Computed values

Task: estimate the r²SCAN result for LaSc3N4 in P-43m.
Answer: mass density 4.229 g/cm3, average nearest-neighbour interatomic distance 2.168 angstrom, lattice parameter along the a axis 5.059 angstrom and average La-site bond length (4 nearest neighbors) 2.360 angstrom

Task: estimate the HSE06 result for K2TaBiO6 in Fm-3m.
Answer: mass density 7.005 g/cm3, average nearest-neighbour interatomic distance 2.168 angstrom, lattice parameter along the a axis 8.118 angstrom and average K-site bond length (3 nearest neighbors) 2.870 angstrom

Task: estimate the r²SCAN result for Ca3CuAl3Ge2 in P-62m.
Answer: mass density 3.736 g/cm3, average nearest-neighbour interatomic distance 2.786 angstrom, lattice parameter along the a axis 6.966 angstrom, lattice parameter c 4.336 angstrom and average Cu-site bond length (9 nearest neighbors) 2.777 angstrom

Task: estimate the r²SCAN result for Ti3Pt3Ge2Sn in I-4m2.
Answer: mass density 10.03 g/cm3, average nearest-neighbour interatomic distance 2.589 angstrom, lattice parameter along the a axis 4.266 angstrom, lattice parameter c 18.07 angstrom and average Sn-site bond length (4 nearest neighbors) 2.666 angstrom

Q: What does r²SCAN give for In3NSb2 in P3m1?
A: The mass density is 5.938 g/cm3, the average nearest-neighbour interatomic distance is 2.522 angstrom, the lattice parameter along the a axis is 4.272 angstrom, the lattice parameter c is 21.30 angstrom and the average Sb-site bond length (4 nearest neighbors) is 2.766 angstrom.

Q: What does PBEsol give for TiFeF6 in P-1 (remark: not the ground state)?
A: The mass density is 3.099 g/cm3, the average nearest-neighbour interatomic distance is 1.899 angstrom, the lattice parameter along the a axis is 5.476 angstrom, the b-axis length is 5.481 angstrom, the lattice parameter c is 5.481 angstrom and the average Fe-site bond length (6 nearest neighbors) is 2.002 angstrom.

Task: estimate the r²SCAN result for Al2SrBa2As4 in C2/m.
Answer: mass density 4.649 g/cm3, average nearest-neighbour interatomic distance 2.716 angstrom, lattice parameter along the a axis 16.40 angstrom, b-axis length 4.193 angstrom, lattice parameter c 7.964 angstrom and cell angle beta (conventional cell) 111.0 degrees

Task: estimate the PBEsol result for Cd2ZnLa3 in P4/mmm.
Answer: mass density 7.120 g/cm3, average nearest-neighbour interatomic distance 3.261 angstrom, lattice parameter along the a axis 3.785 angstrom, lattice parameter c 11.51 angstrom and average Cd-site bond length (14 nearest neighbors) 3.553 angstrom